Computed values

Mn2Ta3W [P4/mmm]; SOGGA; DOS within ~0.2 eV of E_F 0.599 states/eV per atom
Au5Ta, film, in (10-10) orientation,, t_film ≈ 13 Å, surface ∥ parent {11-20}_hex, Cu replacing the outermost Au; DFT (PBEsol); DOS within ~0.2 eV of E_F 0.656 states/eV per atom
CuNiRhTa [I-4m2], (100) face, 7.6 Å thick; r2SCAN meta-GGA; DOS within ~0.2 eV of E_F 0.812 states/eV per atom
Ag2Pt3 [I4/mmm]; r2SCAN meta-GGA; DOS within ~0.2 eV of E_F 1.052 states/eV per atom